First-principles data

formula & symmetry & system & method & remark & result \\
\hline
α-quartz GeO2 & P3121 & Br migration by the interstitial mechanism, path: the lowest for long-range travel along one line, charge +1 & r2SCAN meta-GGA & not checked against measurements & Em(ΔV/V0 = -1.5%, hydrostatic strain) 1.010 eV; Em(ΔV/V0 = +1.5%, hydrostatic strain) 0.951 eV; Em at -2% biaxial (001) in-plane strain 1.058 eV; Em at +2% biaxial (001) in-plane strain 0.905 eV; minimum hopping barrier among orientations at ε = -1% under uniaxial stress σ ∥ [100] 0.974 eV; minimum hopping barrier among orientations at ε = +1% under uniaxial stress σ ∥ [100] 0.931 eV \\
sinoite (Si2N2O) & - & W diffusing interstitially, path: the lowest for long-range travel along one line, charge +2 & r2SCAN meta-GGA & a change of spin could lower the barrier; a rival form or path lies close; the supercell may bias an open shell's anisotropy; a doubtful electronic state; not checked against measurements & Em(ΔV/V0 = -1.5%, hydrostatic strain) 1.032 eV; Em(ΔV/V0 = +1.5%, hydrostatic strain) 0.925 eV; Em at +2% biaxial (001) in-plane strain 0.804 eV; Em under [100] uniaxial stress at -1% strain 0.989 eV; Em under [100] uniaxial stress at +1% strain 0.960 eV \\
zircon-type HfSiO4 & - & K diffusing interstitially, path: the lowest for long-range travel along one line, charge +1 & r2SCAN meta-GGA & not checked against measurements & Em(ΔV/V0 = -1.5%, hydrostatic strain) 0.066 eV; Em(ΔV/V0 = +1.5%, hydrostatic strain) 0.037 eV; Em at -2% biaxial (001) in-plane strain 0.096 eV; Em at +2% biaxial (001) in-plane strain 0.014 eV; minimum hopping barrier among orientations at ε = -1% under uniaxial stress σ ∥ [100] 0.054 eV; minimum hopping barrier among orientations at ε = +1% under uniaxial stress σ ∥ [100] 0.044 eV \\
θ-Al2O3 & C2/m & Be diffusing interstitially, path: the lowest for long-range travel along one line, charge +2 & r2SCAN meta-GGA & a rival form or path lies close; not checked against measurements & Em(ΔV/V0 = -1.5%, hydrostatic strain) 0.830 eV; Em(ΔV/V0 = +1.5%, hydrostatic strain) 0.858 eV; Em at +2% biaxial (001) in-plane strain 1.028 eV; Em under [100] uniaxial stress at -1% strain 0.736 eV; Em under [100] uniaxial stress at +1% strain 0.957 eV \\
MgO & Fm-3m & Au migration by the interstitial mechanism, path: the lowest for long-range travel, charge -1 & r2SCAN meta-GGA & a rival form or path lies close; not checked against measurements & Em(ΔV/V0 = -1.5%, hydrostatic strain) 1.011 eV; Em(ΔV/V0 = +1.5%, hydrostatic strain) 0.971 eV; migration energy at -2% biaxial strain in the (001) plane for the most favorable orientation 0.879 eV; migration energy at +2% biaxial strain in the (001) plane for the most favorable orientation 0.828 eV; minimum hopping barrier among orientations at ε = -1% under uniaxial stress σ ∥ [110] 1.011 eV; minimum hopping barrier among orientations at ε = +1% under uniaxial stress σ ∥ [110] 0.886 eV \\
ZrSiO4 & I41/amd & S migration by the vacancy mechanism, path: the lowest for long-range travel, on O's site, paired with a vacancy of O, charge +2 & r2SCAN meta-GGA & not checked against measurements & Em(ΔV/V0 = -1.5%, hydrostatic strain) 2.588 eV; Em(ΔV/V0 = +1.5%, hydrostatic strain) 2.396 eV; Em at -2% biaxial (001) in-plane strain 2.480 eV; Em at +2% biaxial (001) in-plane strain 2.438 eV; minimum hopping barrier among orientations at ε = -1% under uniaxial stress σ ∥ [100] 2.388 eV; minimum hopping barrier among orientations at ε = +1% under uniaxial stress σ ∥ [100] 2.389 eV \\
cubic BAs & - & Pd diffusing interstitially, path: the lowest for long-range travel, charge 0 & r2SCAN meta-GGA & not checked against measurements & Em(ΔV/V0 = -1.5%, hydrostatic strain) 1.045 eV; Em(ΔV/V0 = +1.5%, hydrostatic strain) 1.072 eV; migration energy at -2% biaxial strain in the (001) plane for the most favorable orientation 1.004 eV; migration energy at +2% biaxial strain in the (001) plane for the most favorable orientation 1.063 eV; minimum hopping barrier among orientations at ε = -1% under uniaxial stress σ ∥ [110] 1.036 eV; minimum hopping barrier among orientations at ε = +1% under uniaxial stress σ ∥ [110] 1.045 eV \\